DFT results

[r2SCAN] reduced-density amorphous InGaZnO₄ (ρ = 5.53 g cm⁻³), O atom (bonded to 1 In, 1 Ga and 1 Zn; 3.34 Å from the defect) at an O vacancy (charge +2; the missing O was bonded to 2 In and 2 Zn; nearest metals In at 2.0 Å, Zn at 2.5 Å, In at 2.6 Å, Zn at 3.1 Å and Zn at 3.3 Å) (remark: such values missed their lab check; a learned potential made the glass; includes a lasting rearrangement of the glass): ¹⁷O QCC (C_Q) = -4.22 MHz, EFG tensor asymmetry = 0.82